a (10-15) grain boundary in Ru with S in hole 3 and C for its roomy atom by r2SCAN (VASP, on a learned potential's structure, cutoff ev: 450, mesh ang: 32, semicore: True) => GB segregation energy E_seg per defect -1.33 eV
As migration along Se–O–Si⁴⁺ (Se on a Si³⁺ site) at the Si(110)/SiO2 interface (model A, across bridge 6, Si–O–Si angle 131°) by PET-MAD (a learned potential) => ΔE of the hop -1.02 eV, migration barrier height ΔEm 0 eV
Si migration along the Si⁰-Si²⁺-O path at the Si(110)/SiO2 interface under -0.1% strain (model D, entry 40, Si-Si bond length 2.34 Å, Si-O-Si bond angle 140°) by HSE06 => formation energy referenced to the atom in crystalline Si 3.68 eV
O adlayer formed by exposing a monolayer of Ru on Re(0001) to 14 langmuir of O2 at 200 K by kinetic Monte Carlo on r2SCAN (VASP) => O coverage 0.40 ML
As diffusion step at the (001) Si/SiO2 boundary (structure B, path Si³⁺→O→Ge-substituted Si³⁺ site, across #6, Si-O-Si = 137°) by r2SCAN (VASP, on a learned potential's structure, mesh: 2) => formation energy referenced to the atom in crystalline Si 4.23 eV
H2(H3C)Si-OCH3 by r2SCAN-D4 (Psi4) => E(products) − E(reactants) for reaction with one F atom -1.914 eV
Σ3(112) GB of Rh with S_i at site 1 and Cl_i at site 3 by HSE06 (our DFT code, on a learned potential's structure, coarse mesh) => GB segregation energy E_seg per defect -1.11 eV, γGB -0.95 J/m²
O-decorated (11-21) grain boundary of Ru (interstitial site no. 2) by r2SCAN => GB segregation energy E_seg per defect -0.9 eV, γGB 0.33 J/m², grain boundary excess volume 0.445 Å
Ru (11-21) GB with O segregated to interstice 1, C to the expanded substitutional site and S to the compressed substitutional site by LDA (CP2K, on a learned potential's structure) => RA 1.242 fΩ m²
Σ11(113) copper boundary with its compressed lattice site occupied by S solute by PET-MAD (a learned potential, grain ang: 16, relaxed ang: 11) => GB segregation energy E_seg per defect 0.15 eV, grain boundary excess volume 1.61 Å
a Σ3 twist (110) grain boundary in Mo with O in hole 1 by HSE06 (our DFT code, on a learned potential's structure, mesh ang: 32) => GB segregation energy E_seg per defect -1.77 eV
atomic oxygen on an Al monolayer on Pd/Al(111) at a strain of +2% by r2SCAN (our DFT code, free layers: 2, k points: 12, layers: 4) => oxygen adsorption energy for the coverage step from 1/2 to 1 ML -5.69 eV
atomic oxygen on a Tc monolayer on Re/Tc(0001) at a strain of +1% by the mean of r2SCAN and BEEF-vdW => O adsorption energy at 1/4 ML coverage -3.65 eV, O adsorption energy (θ = 1/4 → 1/2 ML) -3.42 eV, oxygen adsorption energy for the coverage step from 1/2 to 1 ML -2.86 eV, adsorption-induced work-function shift ΔΦ at θ = 1/4 ML 0.32 eV, perpendicular stretch frequency ν⊥ of O adatoms at 1/4 ML 502 cm-1, ΔE_swap of the top two layers with O adsorbed 0.21 eV/atom
insertion reaction of SiH(OH) with the H3Si–SH σ bond by CCSD(T) at the basis limit => binding energy of the pre-reaction complex 26.01 kJ mol⁻¹, insertion barrier height 12.04 kJ mol⁻¹, ΔE_rxn -187.83 kJ mol⁻¹
Te migration at the Si(001)/SiO2 interface along O-Si⁴⁺-AlH (AlH replacing O, model B, site 30, Si-O-Si angles 153° and 157°) by PET-MAD (a learned potential) => ΔE of the hop -2.24 eV, migration barrier height ΔEm 0.16 eV
S-decorated (10-12) grain boundary of Ru (interstitial site no. 2) by r2SCAN (VASP, on a learned potential's structure, cutoff ev: 450, mesh ang: 32, semicore: True) => GB segregation energy E_seg per defect -1.61 eV
Rh Σ3(111) grain boundary with P substituted at both the loose and tight sites (2× supercell) by r2SCAN (CP2K, on a learned potential's structure, mesh ang: 28, transmission mesh ang: 130) => RA 1.228 fΩ m²
atom of sodium moving across linkage 15 (Si²⁺-O-Si⁴⁺, bond angle of 142 degrees) in model A of the interface between Si(001) and SiO2 by r2SCAN (CP2K, on a learned potential's structure, repeats: 2x1x1) => formation energy referenced to the atom in crystalline Si -3.02 eV
Si⁰ → Si²⁺ → O hop of B in Si(110)/SiO2 interface model E (entry 21, d_Si-Si = 2.37 Å, θ_Si-O-Si = 134°, q = +1) by HSE06 (CP2K, on a learned potential's structure) => form. energy (ref. atom in c-Si and same-charge host) 1.00 eV
a Σ7(123) grain boundary in Mo with S in hole 1 by r2SCAN => GB segregation energy E_seg per defect -2.78 eV, γGB -0.37 J/m², grain boundary excess volume 0.745 Å, RA 1.012 fΩ m²
calcium diffusion step along an O-Si⁴⁺-O unit in +2.0%-strained amorphous SiO2 (structure A, around site 110, 150° and 144° Si-O-Si bridges) by r2SCAN (CP2K, on a learned potential's structure, mesh: 2, mesh basis: TZV2P) => formation energy referenced to the atom in crystalline Si -0.03 eV
Σ11(113) grain boundary in Ir with Si in hole 1 and C in hole 2 and B in hole 3, in a 2-fold cell by r2SCAN => grain boundary excess volume 1.30 Å, RA 0.996 fΩ m²
Se-for-Si substitution in layer 3 of a-Ti0.33(Si,Ge)0.67/Si0.5Ge0.5 interface sample 4 (site 1, NN: 3 Ge + 1 Si) by r2SCAN (VASP, relaxed, k points: 4) => impurity segregation energy from the bulk -1.18 eV, shift in the Schottky barrier for electrons -0.552 eV, volume expansion caused by the dopant 5.46 Å^3
variant 2 of the Ru (31-40) GB with C replacing the host atom at the large-volume site by r2SCAN (our DFT code, on a learned potential's structure, cutoff ev: 600) => RA 1.009 fΩ m²